| crystal | space group | method | remark | result |
|---|---|---|---|---|
| monoclinic GeO5S | C2/c | HSE06 | - | calculated E_g (direct) 5.68 eV |
| sodium-doped SnS with a dopant concentration of 10^18 cm⁻³, annealed at 275 °C after growth at 500 °C, an anion share of 1 and a hydrogen partial pressure of 10^−2.5 bar | - | VASP (PBEsol) | hydrogen from H2 or its compound with the anion, whichever gives it the lower chemical potential; in holes, at the solubility limit | log10 of the doping limit in cm⁻³ 20.48 |
| tetragonal Bi2IrHf4Na | I4/mcm | r²SCAN | - | density 12.64 g/cm^3; atomisation energy per atom 5.17 eV atom⁻¹; density of states at the Fermi level 0.75 per eV per atom |
| monoclinic WPb2O5 | C2/m | r²SCAN | - | magnetic moment per atom 0.00 Bohr magnetons per atom |